- hydroxylated monoclinic ZrO2(001) with 7.5 bridging OH per nm², etch step *Zr + *OH + HI(g) → *Zr-I + H2O(g) (HI turning OH into H2O), supercell cross-section 1.07 nm²: HSE06-D3(BJ)//r2SCAN+rVV10 lowest unoccupied level of the slab (after the step, with any gaseous product gone, relative to vacuum) -3.06 eV
- amorphous In-Ga-Zn oxide (In:Ga:Zn = 10:1:1), O atom (bonded to 4 In; 2.60 Å from the defect) at interstitial H (charge +1; as a hydroxyl; nearest metals Zn at 2.5 Å, In at 2.7 Å, In at 2.8 Å, In at 2.8 Å and In at 3.4 Å): LAK on r2SCAN geometries (remark: such values missed their lab check; a learned potential made the glass) quadrupole coupling C_Q of ¹⁷O 2.56 MHz
- hydroxyl-terminated β-Ga2O3(010), 5.8 terminal OH and 5.8 bridging OH per nm², reaction O-Ga(NMe2)2* + H2O → O-Ga(NMe2)(OH)* + HNMe2 (co-reactant's ligand exchange; following O-H* + Ga(NMe2)3 → O-Ga(NMe2)2* + HNMe2; the grafted Ga is bonded to one O and one OH of the surface), periodic surface cell, 1.37 nm²: ωB97M-V//r2SCAN+rVV10 (remark: r2SCAN+rVV10 missed its lab check on barriers; a higher saddle may lie on the way; the saddle covers only a later part of the step) activation barrier (from the adsorbed state) 0.70 eV, transition-state energy (relative to the separated reactants) -0.19 eV
- bare cubic TaN(100), distorted, N atom (bonded to 2 C and Zr, and to Ta of the surface; N-C 1.47 Å, N-Zr 2.19 Å, N-surface Ta 2.31 Å) of intact adsorbed ZrCp(NMe2)3, coverage 0.65 per nm²: RPBE ΔSCF on r2SCAN+rVV10 geometries (remark: its lab check passed, but had no case like this; the thin slab distorts; the surface is metastable, as it has a lower form; the slab is probably too thin, so it may be 0.4 eV off) core-level N 1s binding energy (from the Fermi level, calibrated to one measured line) 399.59 eV, core-level N 1s binding-energy shift (relative to the substrate's own line) 1.14 eV
- CaCuSn (Imm2), r2SCAN structure, axes a < c < b: r2SCAN with spin–orbit coupling + Boltzmann transport with a constant relaxation time (remark: the same calculation in r2SCAN missed its lab check on Hall coefficients for a constant mean free path; so anisotropic that a polycrystal's value can lie far from the mean) ordinary weak-field Hall coefficient at 295 K (negative if electron-like) (field along a) 3.76 ×10⁻¹⁰ m³/C, ordinary weak-field Hall coefficient at 295 K (negative if electron-like) (field along b) 13.2 ×10⁻¹⁰ m³/C, ordinary weak-field Hall coefficient at 295 K (negative if electron-like) (field along c) 5.28 ×10⁻¹⁰ m³/C, ordinary weak-field Hall coefficient at 295 K (negative if electron-like) (averaged over directions) 7.40 ×10⁻¹⁰ m³/C
- Si2CN4 (Aea2), point defect Cr(i): r2SCAN Bader charge of the Cr atom (defect charge +3) 1.68 e, Bader charge of the Cr atom (defect charge +2) 1.40 e, Bader charge of the Cr atom (defect charge 0) 1.37 e, Bader charge of the Cr atom (defect charge -1) 1.36 e, Bader charge of the Cr atom (defect charge -2) 1.36 e, Bader charge of the Cr atom (defect charge -3) 1.31 e
- the aqueous reaction HF + AlCl2(NH2)(H2O) → NH3 + AlFCl2(H2O), undissociated molecules at 1 mol/L in pure water, no explicit solvent: LC-ωPBE-D3(BJ)/SMD//B3LYP-D4 (remark: checked against only a few measurements; the continuum hydrates HF too weakly) Gibbs energy of reaction at 25 °C -12.4 kJ/mol
- step MoO2F2* + Zn* → MoO2F* + ZnF* on Mo(110) with a preadsorbed Zn coverage of 14.3 nm⁻², cell cross-section 1.12 nm^2: harmonic transition-state theory on RPBE//rev-vdW-DF2 (remark: the barrier may be too low, as DFT didn't follow the whole path; only an estimate, as no saddle converged; may be too fast, as any rise to the separated fragments isn't counted) log10 of the forward rate constant in s⁻¹ (200 °C, per site at unit coverages) 9.3, log10 of the forward rate constant in s⁻¹ (300 °C, per site at unit coverages) 9.9, log10 of the forward rate constant in s⁻¹ (400 °C, per site at unit coverages) 10.3
- rhombohedral Bi2Te3 (R-3m), point defect W(i): HSE06 (remark: a lower state may be missing; a further charge may be stable; this method missed its lab check) highest stable charge 3 e, lowest stable charge 0.00 e
- Si3N4 on the polar faces of GaN, Si atom (bonded to 3 N at 1.73 to 1.77 Å and 1 Si at 2.38 Å; 1.4 Å from the defect's centre; 5.7 Å into the amorphous Si3N4 from the interface at the N face (000-1) of GaN) at an N vacancy (charge +1; 5.3 Å into the amorphous Si3N4 from the interface at the N face (000-1) of GaN) in a stack: PBEsol ΔSCF on HSE06 geometries (remark: atoms' shifts narrowly missed their lab check; one small model of the interface; includes a wider rearrangement of the stack; atoms move off their sites; a bond of the stack has broken; the frozen core made Si's shifts 12% too large in test molecules) core-level Si 2p binding-energy shift (relative to the same atom without the defect) -0.34 eV, initial-state part of the Si 2p shift (relative to the same atom without the defect) -0.02 eV, final-state (screening) part of the Si 2p shift (relative to the same atom without the defect) -0.32 eV
- oxygen vacancy in amorphous In–Ga–O (In:Ga = 1:2), 180-atom model no. 3: HISS + transition-state theory with r2SCAN prefactors (remark: a learned potential made the glass; not checked against measurements) log10 of the defect's diffusivity in cm²/s (charge +2, at 100 °C) -19.4, log10 of the defect's diffusivity in cm²/s (charge +2, at 200 °C) -15.1, log10 of the defect's diffusivity in cm²/s (charge +2, at 300 °C) -12.3, log10 of the defect's diffusivity in cm²/s (charge +2, at 400 °C) -10.4
- InN, nitrogen monovacancy (V_N), charge state +1, free-carrier scattering neglected, directionally averaged: PBEsol (partly with r2SCAN force constants) + T-matrix and Boltzmann transport (remark: the same calculation in r2SCAN missed its lab check on dopants that give free carriers; the defect's scattering is probably a little low; the host's gap nearly or wholly closes in this functional; a lower structure may have been missed; this charge state may not be the stable one) threshold defect concentration (lowering the lattice thermal conductivity at 300 K by 10%) 2.4e+18 cm⁻³, threshold defect concentration (lowering the lattice thermal conductivity at 300 K by 50%) 3.8e+19 cm⁻³
- MgO (Fm-3m), Pb on Mg's site, charge 0, atom: Pb with 6 O at 2.33 to 2.34 Å, part of the defect: r2SCAN ΔSCF (remark: such values missed their lab check, which had only other elements; the frozen core may make Pb's shifts too large) core-level Pb 4f binding-energy shift (relative to Pb on Mg's site at charge +2) -2.49 eV, initial-state part of the Pb 4f shift (relative to Pb on Mg's site at charge +2) -2.54 eV, final-state (screening) part of the Pb 4f shift (relative to Pb on Mg's site at charge +2) 0.05 eV
- InGaZnO4 quenched into the amorphous state at 3 K ps⁻¹, O atom (bonded to 1 In, 1 Ga and 2 Zn; 2.96 Å from the defect) at an O vacancy holding one H (charge -1; as H on metal; the missing O was bonded to 2 Ga and 2 Zn; nearest metals Ga at 1.6 Å, Zn at 1.7 Å, Zn at 2.0 Å, Ga at 2.5 Å and Zn at 3.4 Å): LAK on r2SCAN geometries (remark: such values missed their lab check; a learned potential made the glass; it may ionize in a larger cell; metals trap two of the electrons, and in HSE06 such forms are almost never as stable as charge +1) quadrupole coupling C_Q of ¹⁷O 2.39 MHz
- SiGe (F-43m) with Mn on 6.25% of the Si sites (1.5×10²¹ cm⁻³), ordered alloy, periodic array of neutral dopants, at the undoped r2SCAN lattice, no spin-orbit coupling: LAK on r2SCAN geometries (remark: not checked against measurements; its carriers are neither clearly free nor bound) magnetic moment per dopant 3 μB, magnetic moment on Mn 3.74 μB, magnetic moment on Mn's neighbors -0.53 μB
- amorphous mixed oxide of indium, gallium and zinc in the atomic proportions 3:2:1, O atom (bonded to 2 In and 1 Ga; 3.06 Å from the defect) at an O vacancy holding one H (charge -1; as H on metal; the missing O was bonded to 2 In, 1 Ga and 1 Zn; nearest metals Ga at 2.1 Å, In at 2.1 Å, Zn at 2.5 Å, In at 2.5 Å and In at 3.6 Å): LAK on r2SCAN geometries (remark: such values missed their lab check; a learned potential made the glass; metals trap two of the electrons, and in HSE06 such forms are almost never as stable as charge +1; includes a lasting rearrangement of the glass) quadrupole coupling C_Q of ¹⁷O 4.95 MHz
- bare RuO2(110), ordered monolayer of the phosphonic acid C4H11O3P (R-PO(OH)2 → RPO3H* + H*, R = butyl, H* on a surface anion), 2.55 molecules per nm², 1 per cell: rev-vdW-DF2 (remark: this kind of calculation missed its lab check; r2SCAN+rVV10's magnetism here may be an artefact; without spin, though the layer may be magnetic) monolayer thickness (from the uncoated surface's top atom to the molecules', not counting H) 3.3 Å
- amorphous In-Zn oxide (In:Zn = 1:3), O atom (bonded to 2 In and 2 Zn; 3.59 Å from the defect) at an O vacancy (charge +2; the missing O was bonded to 1 In and 4 Zn; nearest metals Zn at 2.0 Å, Zn at 2.1 Å, Zn at 2.3 Å, In at 2.4 Å and Zn at 3.0 Å): HSE06 on r2SCAN geometries (remark: such values missed their lab check; a learned potential made the glass; includes a lasting rearrangement of the glass; the sign means little, as η is near 1) quadrupole coupling C_Q of ¹⁷O 1.16 MHz
- rock-salt Zn0.67Mg0.33O with 4.17% In substitution and 2.08% compensating cation vacancies (both per cation site), σ = 0, single SQS configuration, Zn29Mg16In2O48: LDA (remark: the same calculation in r2SCAN+rVV10 missed its lab check) energy relative to the wurtzite phase 15.0 meV per formula unit
- bromellite (BeO), diffusion of oxygen-site chlorine via oxygen vacancies, path: the lowest for long-range travel within one plane, charge +1: r2SCAN (remark: a rival form or path lies close; not checked against measurements) migration volume (positive if pressure raises the barrier) 4.7 Å³, slope of the migration barrier with tensile biaxial strain in the (001) plane -128 meV/%, slope of the migration barrier with tensile strain under uniaxial stress along [100] (minimum over orientations) -101 meV/%, slope of the migration barrier with tensile strain under uniaxial stress along [100] (maximum over orientations) 17 meV/%
- amorphous oxide of In and Ga in the atomic ratio 1:5, O atom (neighbours Ga at 1.87 Å (which has 4 O), Ga at 1.89 Å (5 O), Ga at 1.99 Å (5 O)), no defects, quench #5, broadening = 1 eV, energy calibrated to expt. ZnO peak: LAK with a full core hole on r2SCAN geometries (remark: not checked against measurements; a learned potential made the glass) peak cross-section of the O K-edge absorption (1st of 3 peaks) 1.33 Mb, peak cross-section of the O K-edge absorption (2nd of 3 peaks) 0.82 Mb, peak cross-section of the O K-edge absorption (3rd of 3 peaks) 0.53 Mb
- amorphous oxide of In and Ga in the atomic ratio 3:1, H atom (neighbours In at 1.86 Å (which has 5 O), In at 1.91 Å (4 O); nearest O at 2.37 and 2.58 Å) at an O vacancy holding one H (charge +1; as H on metal; the missing O was bonded to 3 In and 1 Ga; nearest metals In at 2.0 Å, In at 2.1 Å, Ga at 2.1 Å, In at 2.7 Å and Ga at 3.7 Å): HSE06 on r2SCAN geometries (remark: such values missed their lab check, which had only other elements; a learned potential made the glass) quadrupole coupling C_Q of ²H 0.040 MHz, field-gradient asymmetry η 0.73
- Sc in place of one Rh atom 2.2 Å below the stepped Rh(211) surface: RPBE on rescaled rev-vdW-DF2 geometries (remark: the same calculation in rev-vdW-DF2 missed its lab check on pure metals) substitution energy (Sc taken from solid Sc, Rh returned to solid Rh) -2.29 eV, segregation energy (from the like site 4.5 Å deep, negative if this site is favored) -0.51 eV
- cubic Y2O3 (Ia-3), interstitial H next to interstitial H, charge +1, spin 1/2, about C1 symmetry, nucleus: O with 4 Y at 2.26 to 2.32 Å and 1 H at 2.43 Å, 2.43 Å from the atom with the most spin: PBEsol on HSE06 geometries (remark: this charge is never the stable one) isotropic ¹⁷O hyperfine coupling a -13.1 MHz, axial ¹⁷O hyperfine coupling b (A∥ = a + 2b) -12.0 MHz, quadrupole coupling eQVzz/h of ¹⁷O -1.31 MHz, net spin on the atom (in its Voronoi cell) 0.076 electrons